Computed values

compound	symmetry	functional	formation energy from the elements [eV per atom]
MnAs2	#205	r2SCAN	-0.3